DFT results

| compound | system | method | remark | result |
|---|---|---|---|---|
| ZnO:Ta (P63mc, [Ta] = 2.6×10²¹ cm⁻³, 6.25% of Zn sites) | q = 0 dopants in a periodic supercell, undoped-host r2SCAN lattice parameters, 1 site symmetry, scalar-relativistic | DFT (r2SCAN) | not checked against measurements; the host is distorted throughout the cell; another form is close in energy, and other methods may prefer it; its carriers are neither clearly free nor bound | shift of the valence band edge on doping (aligned at the host's cores) -0.047 eV; spectral weight kept by the valence band edge 53 %; share of the valence band edge on Ta 0.1 % |
| V_O defect in the interface region of a-HfO2 on a-SiO2 | in the amorphous HfO2, 0.3 Å away from interface 1 | hybrid DFT (HSE06) | one site in one model; shallow levels aren't counted; a lower structure may be missing | stable charge with the Fermi level at the CBM of amorphous HfO2 -2 e |
| Rh_2/SiO2(101) (α-cristobalite, 2.4 OSiMe3 nm⁻², 2.4 OH nm⁻²) | - | r²SCAN+rVV10 | this method missed its lab check; reactions weren't searched for, so a lower one may exist | energy of a form that breaks surface bonds, relative to the lowest intact form -1.62 eV |
| Se-doped AlSb (F-43m, 2.7×10²⁰ cm⁻³, 1.56% of Sb sites substituted) | neutral dopant repeated periodically, cell clamped at the dopant-free r2SCAN+rVV10 lattice, SO coupling ignored | DFT (r2SCAN) | not checked against measurements; its carriers are neither clearly free nor bound | shift of the valence band edge on doping (aligned at the host's cores) -0.023 eV; spectral weight kept by the valence band edge 98 %; share of the valence band edge on Se 0.3 % |